Simulation summary

[r2SCAN] trigonal MnScGe (P31m), neutral scandium vacancy, 27-atom cell: mean radial shift ⟨Δr⟩ of the defect's first neighbours (negative if inward) = -0.009 Å, maximum displacement of a host atom from its unrelaxed position = 0.104 Å